- amorphous InGaZnO4 of low density (4.75 g/cm³), Ga atom (neighbours O at 1.84, 1.86 and 1.88 Å; H at 1.58 Å; nearest metal Ga at 3.22 Å; 1.58 Å from the defect) at an O vacancy holding one H (charge -1; as H on metal; the missing O was bonded to 2 In and 1 Ga; nearest metals Ga at 1.6 Å, In at 2.3 Å, Ga at 3.3 Å, In at 3.6 Å and In at 3.7 Å): DFT (r2SCAN) (remark: such values missed their lab check; a learned potential made the glass; metals trap two of the electrons, and in HSE06 such forms are almost never as stable as charge +1) ⁷¹Ga quadrupolar coupling constant C_Q -9.6 MHz, electric-field-gradient (EFG) asymmetry η 0.68